{"compound": "La3NdGa4O12", "space_group": "Pm, No. 6", "method": "HSE06", "remark": "4f levels left out", "calculated energy band gap [eV]": 5.5}
{"compound": "Ti5Sb3", "space_group": "Pnma", "method": "r2SCAN", "calculated energy band gap [eV]": 0.0}